First-principles data

formula & space group & theory & heat of formation [eV/atom] \\
\hline
Cu5ScO4 & P21/c & r²SCAN & -1.3 \\
Pd3Cu2Te4 & P1, no. 1 & r2SCAN+rVV10 & -0.2 \\
GaMnSi & Cmmm, no. 65 & r²SCAN & -0.1 \\
WSnO3 & P1, no. 1 & r2SCAN+rVV10 & -1.9 \\
AgAsO3 & C2/c & r²SCAN & -0.9 \\
Cu2O5Se & C2/c, no. 15 & r2SCAN+U & -0.7 \\
Cu4ZrO4 & R-3m & r²SCAN & -1.3 \\
Ti3LaO6 & P6_3/mcm, no. 193 & r2SCAN+U & -3.2 \\
PdSiS3 & Pmma & rev-vdW-DF2 & -0.5 \\
Co2Y2Se5 & P-4m2, no. 115 & r2SCAN+rVV10 & -1.3 \\
Ba2C & Fm-3m, no. 225 & r²SCAN & 0.6 \\
LiScZrON2 & Imm2 & r2SCAN+rVV10 & -2.3 \\
KLaNiN2 & C2/m & r²SCAN & -0.6 \\
Cr4Nb2C3 & C2/m, no. 12 & r²SCAN & -0.1 \\
PbPdNd2 & P2_1/m, no. 11 & r²SCAN & -0.8 \\
NbLi4O5 & C2/c, no. 15 & r²SCAN & -2.3 \\
NbPSe & Immm, no. 71 & r²SCAN & -0.8 \\
Al10Ge2O19 & Cmc2_1, no. 36 & r²SCAN & -3.0 \\
Ni13Li11O32 & R32, no. 155 & r²SCAN & -1.4 \\
ThMn2GaGe & I4mm & r²SCAN & -0.5 \\
CuMgGe3N5 & P21/c & r²SCAN & -0.3 \\
Al3YSe6 & P-31m, no. 162 & r2SCAN+rVV10 & -1.2 \\
MnMoSmGe2 & P4/nmm, no. 129 & r²SCAN & -0.5 \\
W2ScN5 & P-1, no. 2 & r²SCAN & -0.8 \\
Pd2Ca2O5 & Pm, no. 6 & r²SCAN & -1.8 \\
Pt3Y2Ge3 & Im-3m, no. 229 & r²SCAN & -1.0 \\
TiWC2 & P4/mmm & r²SCAN & -0.5 \\
NiBF6 & R-3m, no. 166 & r2SCAN+U & -2.3 \\
Co6Ag3C & Fmmm & r²SCAN & 0.5 \\
Ga2MoO6 & Pbcn & r²SCAN & -2.0 \\
AuWNbTi & P4/nmm, no. 129 & r²SCAN & -0.2 \\
Sn2GeO6 & P-31m, no. 162 & r2SCAN+rVV10 & -1.7 \\